Computed values

Q: What does PBEsol give for ScInO3 [#31] (remark: doubtful)?
A: The directionally averaged hole effective mass (harmonic mean) is 1.857 m0.

Q: What does DD-RSH-CAM give for Al2TeSe4 [#87] ([110] axis strained uniaxially by -3%)?
A: The calculated Eg^dir is 2.723 eV.

Q: What does PBEsol give for MgPb2Zn2Se5 [#119] (remark: doubtful)?
A: The one-third of the trace of the high-frequency dielectric tensor is 8.080 and the n_avg (long-wavelength limit, mean over directions) is 2.842.

Q: What does r2SCAN give for SnGe3C2 [P3m1] (at 5 GPa)?
A: The volume per atom is 16 Å³/atom.

Q: What does PET-MAD-S 1.6 (machine-learned potential) give for K5LiO2Po [#123]?
A: The elastic constant C44 is 9.08 GPa, the νH is 0.281, the polycrystalline longitudinal sound velocity is 3.658 km/s, the polycrystalline transverse sound velocity is 2.018 km/s and the θD from the mean sound velocity is 217.9 K.

Q: What does optB86b-vdW give for KLi2AsS4 [I-42m] (remark: doubtful: it includes the strain energy of another functional's geometry)?
A: The enthalpy of formation is -1.0 eV per atom.

Task: estimate the BEEF-vdW result for Ir5LiAl4 [#123].
Answer: volume per atom 13 Å³/atom

Q: What does PBEsol give for LiCuInAlS4 [#82]?
A: The volume per atom is 20 Å³/atom.

Task: estimate the PBEsol result for KAg3HfSe4 [#215].
Answer: calculated energy gap 1.1 eV

Q: What does r2SCAN give for YSH [P-6m2] (+1.6% biaxial strain in the (11-20) plane, other dimensions held)?
A: The calculated Eg^dir is 2.555 eV.

Task: estimate the r2SCAN result for Pd10CoNi [#139].
Answer: lowest ω_opt(Γ) (< 0 if imaginary) 69.69 1/cm

Q: What does PBEsol give for ZrGeO4 [I41/a] (-0.75% biaxial strain in the (001) plane)?
A: The ΔE vs. the undeformed cell is 1.718 meV per atom and the half-trace of the in-plane stress tensor (compression negative) is -3.557 GPa.

Task: estimate the optB88-vdW result for Li2Ba2SbBi [#187].
Answer: bulk elastic modulus 31 GPa

Task: estimate the r2SCAN result for TaRu5Si4 [#123] (-0.75% isotropic strain within the (110) plane).
Answer: unit-cell edge length a 2.913 Å, c-axis length 15.20 Å, crystallographic density Dx 10.28 g cm⁻³, mean nearest-neighbour (NN) spacing 2.499 Å, minimum distance from Ru to its nearest neighbors 2.442 Å and longest Ru–neighbour distance in the first coordination sphere 2.913 Å

Task: estimate the PET-MAD-S 1.6 (machine-learned potential) result for Ta2NbC2Si [#107].
Answer: Hill shear modulus 93.79 GPa, Young's modulus (Voigt–Reuss–Hill average) 244.8 GPa, elastic constant C11 371.9 GPa, elastic constant C12 190.7 GPa, elastic constant C13 113.7 GPa and elastic constant C33 323.1 GPa

In experiments on Mn3CuN (tetragonal, P4/mmm), the ordered moment is 1.12 μB (for Mn, Mn III site, approximate).
Task: estimate the r2SCAN result for manganese copper nitride (Mn3CuN) [#115].
Answer: density of states within about 0.4 eV of the Fermi energy 0.516 states/eV per atom, highest Gamma-point phonon wavenumber of the calculated cell 672.3 1/cm and maximum site-projected spin moment 3.362 μ_B